First-principles data

| Formula | Symmetry | System | Method | Remark | Result |
|---|---|---|---|---|---|
| a-In–Ga–Zn–O with cation ratio In:Ga:Zn = 4:2:3 | - | In atom (neighbours O at 2.03, 2.16, 2.28, 2.34 and 2.38 Å; H at 1.87 Å; nearest metal In at 3.17 Å; 1.87 Å from the defect) at interstitial H (charge -1; as H on metal; nearest metals In at 1.9 Å, In at 1.9 Å, Ga at 2.8 Å, Ga at 2.9 Å and In at 3.2 Å) | HSE06 on r²SCAN geometries | such values missed their lab check, which had only other elements; a learned potential made the glass; usually not the lowest form at this charge; the sign means little, as η is near 1 | quadrupole coupling C_Q of ¹¹⁵In -207 MHz; field-gradient asymmetry η 0.88 |
| am-InGaZnO4 | - | O atom (bonded to 1 In, 1 Ga and 2 Zn; 3.03 Å from the defect) at an O vacancy (charge 0; the missing O was bonded to 1 In and 3 Zn; nearest metals Zn at 1.6 Å, Zn at 1.8 Å, In at 1.9 Å, Zn at 2.5 Å and Ga at 3.3 Å) | HSE06 on r²SCAN geometries | such values missed their lab check; a learned potential made the glass | quadrupole coupling C_Q of ¹⁷O 3.31 MHz |
| a-In–Ga–Zn–O with cation ratio In:Ga:Zn = 1:3:2 | - | Ga atom (neighbours O at 1.87, 1.88 and 1.89 Å; nearest metal Zn at 2.90 Å; 1.75 Å from the defect) with the most spin in its sphere at an O vacancy (charge +1; the missing O was bonded to 2 Ga and 2 Zn; nearest metals Zn at 1.6 Å, Ga at 1.8 Å, Ga at 2.3 Å, Zn at 2.4 Å and Ga at 3.4 Å) | HSE06 on r²SCAN geometries | not checked against measurements; a learned potential made the glass; this method's Ga and In couplings were 30 to 70% too small in two measured radicals; the isotropic part lacks core polarization; this form is never the stable one in HSE06 | isotropic ⁶⁹Ga hyperfine coupling 2275 MHz; principal ⁶⁹Ga hyperfine value (smallest in size) 2206 MHz; principal ⁶⁹Ga hyperfine value (middle in size) 2210 MHz; principal ⁶⁹Ga hyperfine value (largest in size) 2408 MHz |
| amorphous In-Ga oxide (In:Ga = 3:1) | - | In atom (bonded to 6 O at 2.11 to 2.50 Å), defect-free, quenched sample 3 | HSE06 on r²SCAN geometries | such values missed their lab check, which had only other elements; a learned potential made the glass | quadrupole coupling C_Q of ¹¹⁵In 236 MHz |
| Ir(CH2CHCCH2)Cp adsorbed on Ir(111) | - | - | RPBE//rev-vdW-DF2 | the same calculation in rev-vdW-DF2 missed its lab check | formation energy (against Ir(s), CH4(g) and H2(g)) 10.72 eV |
| amorphous SiO2 surface bearing 4.1 OH groups per nm² | - | reaction O-H* + Mo(C6H6)2 → O-Mo(C6H6)(C6H6·H)*, surface cell area 1.45 nm², p = 10 Pa | transition-state theory on ωB97M-V//r²SCAN+rVV10 | r2SCAN+rVV10 missed its lab check on sticking probabilities; a lower path may exist; one patch of a glass that a learned potential made; the slab has a lower form | Arrhenius activation energy of the reaction from the adsorbed state (250 °C) 1.07 eV; log10 of the rate constant of the reaction from the adsorbed state in s⁻¹ (250 °C) 2.0; log10 of the reverse rate constant in s⁻¹ (250 °C) 5.0 |
| Y_Hf–V_O complex at the 180° (010) domain wall in orthorhombic Pca2_1 HfO2 | - | sign change of the tetragonal order parameter at a locally Pbca wall, polar sheets in register, charge +1 defect at (x, y, z) = (0, 0, 0) and (0.25, -0.25, 0.25) of the nonpolar parent cell, 3-fold O site, one such defect every 53 Å² of wall, O crosses the metal plane during wall migration | r²SCAN+rVV10 | not checked against measurements; uncorrected for its images' field, which can attract the wall | barrier for the wall to step through the defect (easier direction) 0.922 eV; barrier for the wall to step through the defect (harder direction) 1.021 eV; highest overall climb for the wall to pass the defect (easier direction) 0.994 eV; highest overall climb for the wall to pass the defect (harder direction) 1.021 eV |
| NH2/NH3-terminated AlN(0001) (3:1 ratio, all topmost Al sites occupied) | - | etch step *Al + *NH2 + HF(g) → *Al-F + NH3(g) (HF turning NH2 into NH3), periodic slab with a lateral area of 1.00 nm² | rev-vdW-DF2//r²SCAN+rVV10 | not checked against measurements; the polar slab has an unscreened field | reaction energy (from the separated reactants to the separated products) -1.60 eV; reaction energy (from the separated reactants to the separated products, at the best site found) -1.66 eV; reaction energy (from the separated reactants to the adsorbed products, before desorption) -0.32 eV |
| cyclo-C(CH2CH3)CH2CH2CHCH adsorption structure on Rh(211) | - | - | rev-vdW-DF2 | - | net Bader charge on the adsorbate -0.04 e; work function change on adsorption (one adsorbate per 1.07 nm²) -0.98 eV; highest harmonic wavenumber of the adsorbate 3074 cm-1 |
| stack of HfO2 (monoclinic, (010) orientation) between TiN(001) electrodes with its oxygen content raised by 7.5 atoms/nm² | - | O vacancy (2.1 Å into the monoclinic HfO2(010) from the electrode's outer plane; nearest its centre are O at 1.6 Å, O at 2.0 Å and Hf at 2.1 Å) in a stack | PBEsol on r²SCAN geometries | atoms' shifts narrowly missed their lab check; one small model of the interface; includes a wider rearrangement of the stack | initial-state O 1s binding-energy shift caused by the defect (one atom 1.6 Å from the defect's centre) 0.16 eV; initial-state O 1s binding-energy shift caused by the defect (one atom 2.0 Å from the defect's centre) 0.17 eV; initial-state Hf 4f binding-energy shift caused by the defect (one atom 2.1 Å from the defect's centre) 0.07 eV; initial-state O 1s binding-energy shift caused by the defect (one atom 2.3 Å from the defect's centre) 0.20 eV; initial-state Ti 2p binding-energy shift caused by the defect (one atom 2.4 Å from the defect's centre) -0.14 eV; initial-state O 1s binding-energy shift caused by the defect (one atom 2.5 Å from the defect's centre) 0.07 eV |
| reaction HfClBr3(g) + e⁻ → HfBr3(g) + Cl⁻(g) | - | - | PBE0-D3(BJ)//ωB97X-D3(BJ) | not checked against measurements | thermochemical threshold energy at 0 K 1.66 eV |
| Si(111)-Cl surface with 10.4 nm⁻² of additional adsorbed Cl on top of one Cl per top Si atom | - | removal of one surface atom as SiCl4(g), lateral cell area of 1.15 nm² | rev-vdW-DF2//r²SCAN+rVV10 | not checked against measurements; a rebuilt layer, which a real surface needn't reach; an upper bound | removal energy (at the easiest site found, with any ligands taken from the surface) 3.45 eV |
| Ru (0001), bare | - | reaction AlMe3 → C3H8Al* + H* (by C-H scission; AlMe3 = trimethylaluminium) at a full inhibitor layer of bis(dimethylamino)dimethylsilane (bound by SiMe2(NMe2)2 → SiC6H17N2* + ½ H2; 1.9 per nm²), lateral cell area: 1.57 nm² | r²SCAN+rVV10 | not checked against measurements; an unconfirmed saddle; other bonds change too; the inhibitors move aside, over an unknown barrier | transition-state energy (relative to the separated reactants) -0.97 eV; activation barrier (from the adsorbed state) 0.16 eV; shift of the transition-state energy by the inhibitor (inhibited less uninhibited surface, each at its best site) 0.75 eV |
| titanium trialuminide (TiAl3) | I4/mmm | point defect Au_Ti, rich limits from the elemental reference phases or the onset of spontaneous vacancy formation, neglecting secondary compound phases | RPBE on r²SCAN geometries | not checked against measurements | solution energy (Ti-rich, Au from bulk Au) 1.49 eV; solution energy (Al-rich, Au from bulk Au) -0.06 eV |
| monoclinic gallia | - | point defect Ga_i, spin state with total moment 0 μB for defect charge +3 and 1 μB for defect charge +2 | DFT (r2SCAN) | one charge is never the lowest (negative U); the host also self-traps holes; such barriers missed their lab check, and real ones can be far lower | classical capture barrier from the configuration-coordinate curves (hole capture at charge +2) 0.31 eV |
| gaseous ZrCp2 | - | name: bis(cyclopentadienyl)zirconium | PBE0-D3(BJ)//ωB97X-D3(BJ) | the singlet is spin-contaminated, so the true gap is probably about twice this | electronic energy of the singlet relative to the triplet 0.16 eV |
| vacant O site with 2 N occupying 2 adjacent O sites, near the amorphous Al2O3/amorphous InGaZnO4 interface | - | 0.7 angstroms inside the InGaZnO4 (amorphous) from interface 2 | TASK | one site in one model; the glass itself may hold the carrier; the defect moves or rebonds away from this site; includes a wider rearrangement of the stack; the same calculation in HSE06 missed its lab check | transition level above valence band of amorphous InGaZnO4 (0/-2) 2.38 eV |
| freestanding HfO2 membrane with (111) faces and 5 cation layers, derived from the polar oIII polymorph (Pca2_1) | - | [001] polar axis, 1 N per 45 Å² cell replacing O on the positive side, each paired with one H⁺ added to the negative side | r²SCAN+rVV10 | not checked against measurements | surface stress along the cell's 7.11 Å edge (positive if tensile) 3.93 N/m; surface stress perpendicular to the cell's 7.11 Å edge (positive if tensile) 3.57 N/m; magnitude of the shear surface stress along the cell's 7.11 Å edge 0.12 N/m |
| freestanding ZrO2 membrane with (101) faces and 12 cation layers, derived from the polar oIII polymorph (Pca2_1) | - | uncapped clean surfaces, c-axis polar, sides named for the polarization inherited from the bulk on cutting | r²SCAN+rVV10 | not checked against measurements; the film left that phase as it relaxed, and what it became depends on the search | mean cation Bader charge in cation layer 1 (counted from the polarization's positive face) 2.60 e; mean cation Bader charge in cation layer 2 (counted from the polarization's positive face) 2.65 e; mean cation Bader charge in cation layer 3 (counted from the polarization's positive face) 2.68 e; mean cation Bader charge in cation layer 4 (counted from the polarization's positive face) 2.68 e; mean cation Bader charge in cation layer 5 (counted from the polarization's positive face) 2.69 e; mean cation Bader charge in cation layer 6 (counted from the polarization's positive face) 2.69 e |
| tungsten semicarbide (W2C) | P-31m | bound H–vacancy pair, with the vacancy on the C site,, lowest-energy C site | RPBE on rescaled r²SCAN geometries | not checked against measurements | log10 of the vacancies per host atom needed to trap half of the H (100 °C) -6.5; log10 of the vacancies per host atom needed to trap half of the H (400 °C) -3.6; log10 of the vacancies per host atom needed to trap half of the H (800 °C) -2.2 |
| gaseous MgHCl | - | name: chlorohydridomagnesium | B2GP-PLYP-D3(BJ)//ωB97X-D3(BJ) | not checked against measurements | vertical ionization energy 10.78 eV; adiabatic ionization energy 10.30 eV; adiabatic electron affinity 0.50 eV; anion vertical detachment energy 1.15 eV |
| slab of Pca2_1 Hf0.5Zr0.5O2(111) in contact on both sides with the (111) surface of short-circuited platinum electrodes | - | 6 cation planes thick, ordered alloy, fcc Pt strained to fit the film, abrupt single-domain model, polarization counted from cubic fluorite, at the interface that the polarization points away from | r²SCAN+rVV10 | not checked against measurements; an electrode reconstructed | areal density of contacts from the film's Zr to the electrode's Pt 8.8 per nm²; shortest length of contacts from the film's Zr to the electrode's Pt 3.09 Å; mean length of contacts from the film's Zr to the electrode's Pt 3.33 Å |
| Zr vacancy on Al-terminated D023 Al3Zr(101) | - | unreconstructed, termination with the lowest surface energy | RPBE | the same calculation in r2SCAN missed its lab check on pure metals' adatoms | migration barrier (along [010]) 1.99 eV; activation energy of diffusion, formation plus migration (along [010], stoichiometric crystal at 300 °C) 2.57 eV; migration barrier counted from the lowest metastable state on its path (along [010]) 1.63 eV |
| Ir6 cluster adsorbed on monolayer WSe2 | - | prior to any reaction with the substrate | DFT-PBEsol | the same calculation in r2SCAN+rVV10 missed its lab check; the program warned about an electronic state | energy of the heaped or upright form less the flat-lying form -1.53 eV |